crystal & system & functional & remark & half the slab's total excess 2D stress along the 5.04 Å lattice vector (tensile positive) [N/m] & excess stress per surface transverse to the 5.04 Å cell edge (positive values tensile) [N/m] & magnitude of the excess shear stress per face along the 5.04 Å cell edge [N/m] \\
\hline
a free-standing (101) film of 8 cation layers cut from polar orthorhombic (Pca21) Hf0.5Zr0.5O2 & polar axis c, Hf and Zr in alternate planes, with 1 HF taken up on each face per 37 Å² cell & r2SCAN+rVV10 & not checked against measurements; includes the effect of the field from its faces' net charge; it may have no barrier to the lower form; only metastable & -2.99 & 1.12 & 0.40 \\